Computed values

Ta2V2WCr (space group P4mm) by HISS => DOS within ~0.2 eV of E_F 0.834 states/eV per atom
YNiAl (space group No. 189) by LAK => DOS within ~0.2 eV of E_F 0.770 states/eV per atom
VOCl (space group No. 12) by rVV10 => DOS within ~0.2 eV of E_F 0.441 states/eV per atom, spin polarization near the Fermi level 100 %
3R-TaS2, -1% (0001) biaxial strain by rVV10 => DOS within ~0.2 eV of E_F 0.794 states/eV per atom, mean Fermi velocity ⟨v_F⟩ 2.546 10⁵ m/s, E_strained − E_unstrained 3.158 meV per atom, mean in-plane stress σ_∥ (positive = tensile) -2.587 GPa
Nb4PdAg (space group No. 65), keeping the Zr4PdAg lattice by r2SCAN => DOS within ~0.2 eV of E_F 1.809 states/eV per atom
full-Heusler LuPd2Sn, sheared by +0.75% between the [001] and [110] axes by r2SCAN+SOC => DOS within ~0.2 eV of E_F 0.411 states/eV per atom, mean Fermi velocity ⟨v_F⟩ 6.025 10⁵ m/s, E_strained − E_unstrained 0.122 meV per atom, shear stress 0.294 GPa
AgTaW2Mo4 (space group No. 123) by LDA => DOS within ~0.2 eV of E_F 0.714 states/eV per atom
SrCa2AuN (space group No. 123) by HSE06 => DOS within ~0.2 eV of E_F 0.432 states/eV per atom